Calculations on MgHgSiGeP4 (space group I-4) with PBEsol yield a formation energy from the elements of -0.21 eV atom⁻¹. With HSE06+D3(BJ), we obtain for Cl6PtSe2 (space group No. 2) a formation energy from the elements of -0.46 eV atom⁻¹. Calculations on AsLa2Te (space group No. 123) with N12 yield a formation energy from the elements of -1.48 eV atom⁻¹. Calculations on As3Ga2In3Sb2 (space group No. 44) with PET-MAD-S 1.6 (machine-learned potential) yield a formation energy from the elements of -0.30 eV atom⁻¹. With HSE06, we obtain for MgPb2SSnTe3 (space group No. 6) a formation energy from the elements of -0.56 eV atom⁻¹. With r2SCAN, we obtain for Sb2Sn2TiZr (space group No. 99) a formation energy from the elements of -0.40 eV atom⁻¹. With LDA, we obtain for AlInP2 (space group No. 59) a formation energy from the elements of -0.19 eV atom⁻¹. With PBEsol, we obtain for Pb2CrO4 (space group I4/mmm) a formation energy from the elements of -1.43 eV atom⁻¹. Calculations on Sn4S5Se3 (space group Pm) with r2SCAN+D3(BJ) yield a formation energy from the elements of -0.53 eV atom⁻¹. With PET-OMAD-S (machine-learned potential), we obtain for Ti2Ru2CN (space group Imm2) a formation energy from the elements of -0.54 eV atom⁻¹. Calculations on BaSiF6 (space group R-3) with HSE06 (remark: doubtful: it includes the strain energy of another functional's geometry) yield a formation energy from the elements of -3.67 eV atom⁻¹. In experiments on BaSiF6 (R-3m), the formation enthalpy is -2952 kJ/mol. Calculations on Cu4LiRh (space group No. 216) with LAK yield a formation energy from the elements of 0.03 eV atom⁻¹.